Computed values

Cs2Rb3SrBr6 (C2/m) / r²SCAN+rVV10 / average Bader volume of Cs 43.3 Å3 / average Bader volume of Rb 34.5 Å3 / average Bader volume of Sr 20.6 Å3 / average Bader volume of Br 50.9 Å3
Cs2UBr5Cl (I4mm) / r²SCAN+U / average Bader volume of Cs 40.9 Å3 / average Bader volume of U 19.7 Å3 / average Bader volume of Br 41.4 Å3 / average Bader volume of Cl 36.6 Å3